Relaxed structures from a DFT study of RuCp2 adsorbed on hydroxylated wurtzite ZnO(10-10), with 3.0 terminal OH, 3.0 bridging OH and 3.0 H2O per nm²

They can include metastable forms and reference structures, such as a clean host or a free molecule. Learned potentials proposed many of the starting structures, and made any amorphous part.

A slab (C10H42O80RuZn64), relaxed in r2SCAN+rVV10 with the first 88 atoms held:
197
Lattice="12.9027 0 0 0 10.3924 0 0 0 35" pbc="T T F"
H 1.854 4.167 5.003
H 8.318 4.17 5.008
H 1.847 9.373 5
H 8.319 9.37 5.009
H 6.069 4.037 5.57
H 12.515 4.037 5.569
H 6.075 9.238 5.571
H 12.517 9.236 5.568
O 1.286 4.003 5.761
O 5.088 4.026 5.765
O 7.744 4.007 5.762
O 11.533 4.026 5.764
O 1.282 9.206 5.76
O 5.092 9.226 5.764
O 7.747 9.205 5.763
O 11.533 9.224 5.76
H 4.942 3.122 6.176
H 11.389 3.121 6.174
H 4.946 8.321 6.171
H 11.388 8.32 6.169
H 1.544 2.453 6.562
H 7.999 2.456 6.565
H 1.546 7.647 6.561
H 8.002 7.651 6.565
O 4.84 1.925 7.349
O 11.291 1.925 7.347
Zn 1.596 5.087 7.326
Zn 8.048 5.091 7.327
O 4.841 7.121 7.347
O 11.292 7.121 7.347
Zn 1.595 10.286 7.326
Zn 8.048 10.287 7.33
Zn 4.858 0.016 7.388
Zn 11.307 0.016 7.384
O 1.598 1.899 7.387
O 8.049 1.902 7.389
Zn 4.857 5.213 7.388
Zn 11.308 5.212 7.388
O 1.599 7.095 7.386
O 8.051 7.097 7.39
Zn 3.285 2.573 8.286
Zn 6.37 2.577 8.334
Zn 9.738 2.574 8.288
Zn 12.822 2.575 8.333
O 3.223 4.545 8.29
O 9.675 4.546 8.292
Zn 3.287 7.769 8.285
Zn 6.372 7.772 8.333
Zn 9.739 7.77 8.288
Zn 12.823 7.772 8.332
O 3.223 9.742 8.289
O 9.676 9.742 8.292
O 0.008 4.541 8.365
O 6.46 4.542 8.366
O 0.007 9.737 8.365
O 6.46 9.737 8.367
O 3.217 1.942 10.145
O 9.669 1.943 10.146
O 3.217 7.139 10.144
O 9.669 7.139 10.147
O 0 1.941 10.18
O 6.451 1.942 10.181
Zn 0.002 5.164 10.217
Zn 3.221 5.161 10.169
Zn 6.453 5.164 10.218
Zn 9.673 5.161 10.171
O 0 7.138 10.18
O 6.451 7.138 10.181
Zn 0.001 10.359 10.217
Zn 3.221 10.357 10.169
Zn 6.452 10.36 10.218
Zn 9.673 10.357 10.171
Zn 1.617 2.58 11.08
Zn 4.825 2.575 11.082
Zn 8.068 2.58 11.08
Zn 11.278 2.576 11.082
O 1.624 4.546 11.136
O 4.824 4.545 11.131
O 8.075 4.546 11.136
O 11.277 4.545 11.132
Zn 1.617 7.777 11.079
Zn 4.826 7.771 11.081
Zn 8.068 7.777 11.08
Zn 11.279 7.772 11.082
O 1.623 9.742 11.136
O 4.824 9.74 11.131
O 8.075 9.743 11.136
O 11.276 9.74 11.132
O 1.595 1.962 12.952
O 4.843 1.957 12.952
O 8.051 1.962 12.951
O 11.296 1.959 12.957
Zn 1.607 5.191 12.99
Zn 4.841 5.185 12.983
Zn 8.062 5.19 12.989
Zn 11.295 5.184 12.985
O 1.596 7.159 12.952
O 4.841 7.156 12.956
O 8.05 7.158 12.952
O 11.296 7.156 12.957
Zn 1.607 10.385 12.99
Zn 4.839 10.377 12.984
Zn 8.06 10.386 12.989
Zn 11.294 10.379 12.985
Zn 3.218 2.585 13.868
Zn 6.448 2.58 13.909
Zn 9.669 2.584 13.873
Zn 12.9 2.58 13.92
O 0.002 4.558 13.933
O 3.222 4.557 13.9
O 6.454 4.557 13.925
O 9.675 4.557 13.906
Zn -0.001 7.776 13.921
Zn 3.216 7.778 13.877
Zn 6.448 7.775 13.914
Zn 9.67 7.776 13.876
O 9.674 9.749 13.901
O 0.001 9.755 13.934
O 3.22 9.751 13.903
O 6.454 9.752 13.924
O 3.218 1.956 15.709
O 9.656 1.957 15.72
Zn 3.303 5.193 15.746
O 3.209 7.157 15.725
O 9.664 7.154 15.726
Zn 9.748 10.384 15.744
O 6.445 1.961 15.783
O 12.897 1.966 15.8
Zn 6.382 5.185 15.784
Zn 9.758 5.189 15.753
Zn 12.837 5.187 15.794
O 6.446 7.157 15.79
O 12.897 7.16 15.799
Zn 3.301 10.384 15.751
Zn 6.381 10.381 15.782
Zn 12.836 10.385 15.794
Zn 4.816 2.629 16.693
Zn 11.258 2.625 16.698
O 1.625 4.513 16.687
O 4.833 4.539 16.733
O 8.072 4.514 16.69
O 11.287 4.536 16.744
Zn 4.814 7.825 16.701
Zn 11.266 7.83 16.703
O 1.618 9.713 16.697
O 4.835 9.733 16.732
O 8.069 9.707 16.689
O 11.28 9.74 16.737
Zn 1.633 2.505 16.753
Zn 8.066 2.508 16.751
Zn 1.62 7.709 16.769
Zn 8.071 7.7 16.756
H 1.687 5.075 17.508
H 8.118 5.068 17.514
H 1.679 10.274 17.518
H 8.11 10.263 17.512
H 11.135 0.536 17.894
H 4.754 0.551 17.916
H 4.74 5.739 17.914
H 11.181 5.748 17.931
O 1.98 1.415 18.296
O 8.343 1.426 18.324
O 10.985 1.438 18.311
O 4.591 1.452 18.32
O 1.957 6.618 18.314
O 4.593 6.641 18.327
O 8.372 6.62 18.326
O 11.025 6.652 18.331
H 3.59 1.452 18.469
H 10.002 1.454 18.502
H 3.607 6.65 18.515
H 10.041 6.661 18.517
H 12.879 3.775 18.798
H 7.749 1.588 19.061
H 1.51 1.668 19.105
H 1.38 6.699 19.08
H 7.79 6.784 19.073
H 2.559 3.808 19.659
H 12.794 0.202 19.817
C 0.324 4.013 19.794
C 1.682 4.033 20.249
C 0.123 0.509 20.826
H 2.351 0.295 20.941
C 12.389 4.396 20.883
H 11.314 4.485 20.85
C 1.422 0.562 21.422
Ru 0.554 2.571 21.413
H 11.008 1.005 21.649
C 1.678 4.431 21.62
C 12.074 0.933 21.8
C 0.322 4.653 22.012
H 2.548 4.546 22.248
C 1.271 1.019 22.766
C 12.782 1.246 23.001
H 12.891 4.963 22.99
H 2.067 1.162 23.48
H 12.345 1.595 23.923
